First-principles data

1. monoclinic zirconium(IV) oxide (space group P2_1/c), Ge–Ga complex (Ge_Zr–Ga_Zr), charge 0, spin 1/2, about C1 symmetry, nucleus: Zr with 7 O at 2.09 to 2.25 Å, 3.36 Å from the atom with the most spin: HSE06 hybrid DFT (remark: a lower, rearranged state exists; the isotropic part is numerically unsure by about 3 MHz; the isotropic part lacks core polarization) ⁹¹Zr principal hyperfine coupling constant of smallest magnitude 4.18 MHz, ⁹¹Zr principal hyperfine coupling constant of intermediate magnitude 4.47 MHz, ⁹¹Zr principal hyperfine coupling constant of largest magnitude 4.98 MHz